| crystal | symmetry | case | theory | remark | result |
|---|---|---|---|---|---|
| CeFe2Mg3 | P6/mmm | - | PBEsol | doubtful | mean atomic volume 19.1 Å³/atom |
| rhombohedral Bi₆O₈Te | R3̄ | - | GW (G0W0 from HSE06) | - | absorption edge at α = 10 μm⁻¹ 3.354 eV; 589 nm reflectivity 19.59 %; 589 nm refractive index 2.588; k (589 nm) 0.000; 193 nm refractive index 1.999; k (193 nm) 1.500 |
| Co2PdNi6 | C2/m | - | r2SCAN | - | net magnetic moment μ 0.94 μB per atom |
| ThCr2Si2-type SmCo₂P₂ | - | +1.6% strain along [001], no Poisson relaxation | PBEsol | - | net magnetic moment μ 1.36 μB per atom |
| Sr2ZrIrO6 | C2/m | at 6 GPa | PBEsol | - | density of states N(E) averaged over approximately E_F ± 0.2 eV 0.494 states/eV per atom; spin polarisation near the Fermi level -22.86 %; largest single-site spin moment (m_max) 0.313 μ_B |
| monoclinic C₆H₁₂N₂O₄Sn | C2/c | - | HSE06 | - | calculated E_g (direct) 5.137 eV |
| YGa | Cmcm | +2% uniaxial strain along [100], other dimensions held | PBEsol | - | calculated energy band gap 0.00 eV |
| orthorhombic RhCu₄Al₇ | Cmm2 | 16 GPa | SCAN | - | density of states N(E) averaged over approximately E_F ± 0.4 eV 0.291 states/eV per atom |